{"compound": "tetragonal YAu2InAl", "space_group": "#129", "method": "r²SCAN", "formation energy [eV atom⁻¹]": -0.64}
{"compound": "ZrTiZnGa", "space_group": "I-4m2", "method": "GGA-PBEsol", "formation energy [eV atom⁻¹]": -0.40}
{"compound": "monoclinic Ti2V4MoWSi4", "space_group": "#8", "method": "GGA-PBEsol", "formation energy [eV atom⁻¹]": -0.31}
{"compound": "cubic Co3PtAl4", "space_group": "#229", "method": "MS-B86bl", "formation energy [eV atom⁻¹]": -0.73}
{"compound": "hexagonal MnIrP", "space_group": "#189", "method": "DFT-LDA", "remark": "doubtful: it includes the strain energy of another functional's geometry", "formation energy [eV atom⁻¹]": -0.35}
{"compound": "monoclinic Mn7Ga2O6", "space_group": "#12", "method": "r²SCAN+rVV10", "remark": "doubtful: it includes the strain energy of another functional's geometry", "formation energy [eV atom⁻¹]": -1.48}
{"compound": "monoclinic YAu3As2", "space_group": "#12", "method": "PET-OMAD-S (machine-learned potential)", "formation energy [eV atom⁻¹]": -0.39}
{"compound": "tetragonal TaNbS8", "space_group": "#89", "method": "DFT-LDA", "remark": "doubtful: it includes the strain energy of another functional's geometry", "formation energy [eV atom⁻¹]": -0.99}
{"compound": "Sc3ZrPt2", "space_group": "P4/mmm", "method": "MACE-MPA-0 (machine-learned potential)", "formation energy [eV atom⁻¹]": -0.83}
{"compound": "tetragonal Fe6SnSi", "space_group": "#123", "system": "spins ferromagnetic", "method": "r²SCAN-L", "formation energy [eV atom⁻¹]": -0.05}
{"compound": "cubic Cr3Os", "space_group": "#223", "method": "HSE", "remark": "doubtful: it includes the strain energy of another functional's geometry", "formation energy [eV atom⁻¹]": 0.90}
{"compound": "trigonal TaSn4S8Se2", "space_group": "#156", "method": "OFR2", "remark": "doubtful: it includes the strain energy of another functional's geometry", "formation energy [eV atom⁻¹]": -0.57}
{"compound": "cubic LiCo3C", "space_group": "#221", "method": "MS-PBEl", "remark": "doubtful", "formation energy [eV atom⁻¹]": 0.09}
{"compound": "SrCa3S4", "space_group": "Cmmm", "method": "PET-OMat-S (machine-learned potential)", "formation energy [eV atom⁻¹]": -2.15}
{"compound": "LuGaO3", "space_group": "Pm-3m", "method": "vdW-DF-C09", "formation energy [eV atom⁻¹]": -2.66}
{"compound": "Co3GeTe4", "space_group": "I-42m", "method": "HSE", "remark": "doubtful", "formation energy [eV atom⁻¹]": -0.26}
{"compound": "tetragonal Fe2Ni9Ge", "space_group": "#123", "method": "optB88-vdW", "remark": "doubtful: it includes the strain energy of another functional's geometry", "formation energy [eV atom⁻¹]": -0.12}
{"compound": "ZrMn6GaGe5", "space_group": "P-6m2", "method": "SevenNet-0 (machine-learned potential)", "formation energy [eV atom⁻¹]": -0.33}
{"compound": "hexagonal Mg7In", "space_group": "#187", "method": "DFT-LDA", "formation energy [eV atom⁻¹]": -0.05}
{"compound": "hexagonal TaNb2WS8", "space_group": "#187", "method": "r²SCAN-L", "remark": "doubtful: it includes the strain energy of another functional's geometry", "formation energy [eV atom⁻¹]": -1.11}
{"compound": "tetragonal Au2NiIn", "space_group": "#139", "method": "GGA-PBEsol", "formation energy [eV atom⁻¹]": -0.07}
{"compound": "Ba2HgAs2", "space_group": "Cmc21", "method": "r²SCAN+D3(BJ)", "remark": "doubtful: it includes the strain energy of another functional's geometry", "formation energy [eV atom⁻¹]": -1.09}
{"compound": "tetragonal V2Sb", "space_group": "#139", "method": "DFT-LDA", "remark": "doubtful: it includes the strain energy of another functional's geometry", "formation energy [eV atom⁻¹]": -0.08}
{"compound": "La2RhNiB2N2", "space_group": "P-4m2", "method": "SCAN", "formation energy [eV atom⁻¹]": -1.22}